According to r2SCAN and r2SCAN+rVV10, BaAu2SiSe3S (P1) (remark: signs depend on the cell's orientation) has a Pockels tensor component r23 of 0.24 pm/V, a Pockels tensor component r43 of -0.23 pm/V, a Pockels tensor component r61 of -0.21 pm/V, a Pockels tensor component r11 of -0.19 pm/V, a Pockels tensor component r52 of -0.11 pm/V and a Pockels tensor component r41 of 0.10 pm/V.
According to r2SCAN, Zn2BeO3 (Imm2) (remark: signs depend on the cell's orientation) has a Pockels tensor component r51 of -2.43 pm/V, a Pockels tensor component r13 of -2.01 pm/V, a Pockels tensor component r23 of 1.52 pm/V, a Pockels tensor component r42 of 1.21 pm/V and a Pockels tensor component r33 of -0.76 pm/V.